Computed values

Within DD-PBE0 on HSE06 geometries, Cᵢ in 3C-SiC [No. 216] (3C polytype, charge 0, spin 1, about D2d symmetry, nucleus: Si with 4 C at 1.87 to 1.89 Å, 7.33 Å from the atom with the most spin, mean of 8 alike) is found to have a Voronoi atomic spin population ρ of 0.002 electrons.

C on Si's site next to Zn on Si's site in diamond cubic Si [Fd-3m] (charge 0, spin 1, about C3v symmetry, nucleus: Si with 4 Si at 2.35 to 2.37 Å, 2.35 Å from the atom with the most spin, mean of 3 alike) was studied in PBEsol on HSE06 geometries, where its Voronoi atomic spin population ρ equals 0.012 electrons.